Computed values

Ba2Ge (space group Pnma) was studied in r2SCAN, where its bulk modulus equals 24 GPa.

Within r2SCAN, Mn(BH4)2 (space group I41/acd) is found to have a bulk modulus of 30 GPa.